Calculated properties

Task: estimate the r2SCAN molecular dynamics result for the recoil ejection of MoCl5 from the surface of monolayer of MoS2, then modified (added Cl: 8.6 per nm²) (kick along the outward normal to the group MoCl5 as a whole, which has 1 Mo-S bond to the surface and whose Mo lies 1.66 Å below the highest atom, 1.40 nm² cell at 0 K, one trajectory after a recoil of 1.24 eV).
Answer: kinetic energy of the MoCl5 along the normal (at 58.47 fs) 0.82 eV, kinetic energy of the MoCl5 along the normal (at 139.15 fs) 0.35 eV, kinetic energy of the MoCl5 along the normal (at 253.81 fs) 0.24 eV, kinetic energy of the MoCl5 along the normal (at 385.46 fs) 0.17 eV, kinetic energy of the MoCl5 along the normal (at 529.84 fs) 0.18 eV and kinetic energy of the MoCl5 along the normal (at 665.73 fs) 0.19 eV